tetragonal Y2ScInN [P4/mmm] by AM05 -> electronic density of states near the Fermi level (within about 0.2 eV) 0.438 states/eV per atom, shear modulus (VRH average) 73.59 GPa, aggregate Young's modulus Y (VRH) 176.6 GPa, elastic modulus C11 202.4 GPa, elastic modulus C12 35.76 GPa, elastic modulus C13 54.10 GPa
Ca2MgCu2 [Immm] by BEEF-vdW -> electronic density of states near the Fermi level (within about 0.2 eV) 0.616 states/eV per atom
trigonal Ti2CoPd2Si4 [P-3m1], ε_[11-20] = +1.6%, uniaxial by LDA -> electronic density of states near the Fermi level (within about 0.2 eV) 0.567 states/eV per atom, elastic strain energy 1.821 meV atom⁻¹, uniaxial stress (tension positive) 2.556 GPa
tetragonal Fe4Pt5Ni [P4/mmm], at a pressure of 1.5 GPa by LAK -> electronic density of states near the Fermi level (within about 0.2 eV) 0.697 states/eV per atom, spin polarization near the Fermi level -64.67 %, highest spin moment of any atom 3.328 μB
monoclinic BaSrCaLaTe4 [P2/m] by MS0 -> electronic density of states near the Fermi level (within about 0.2 eV) 0.335 states/eV per atom
orthorhombic ordered LaAu2ZnAl0.5Ga0.5 [C222] by HSEsol (remark: doubtful: the k-mesh, or the interpolation on it, may be too coarse) -> electronic density of states near the Fermi level (within about 0.2 eV) 0.515 states/eV per atom
tetragonal Fe5Co3PtNi [P4mm], ε_[110] = -1%, uniaxial by GGA-PBEsol -> electronic density of states near the Fermi level (within about 0.2 eV) 0.864 states/eV per atom, spin polarization near the Fermi level -59.89 %, highest spin moment of any atom 2.712 μB, elastic strain energy 0.590 meV atom⁻¹, uniaxial stress (tension positive) -1.683 GPa
CrB-type MnB, (001) biaxial strain, ε_∥ = +3%, ε_⊥ = 0 by r²SCAN -> electronic density of states near the Fermi level (within about 0.2 eV) 0.421 states/eV per atom, mean Fermi velocity ⟨v_F⟩ 3.685 10⁵ m/s, spin polarization near the Fermi level 0.15 %, highest spin moment of any atom 2.541 μB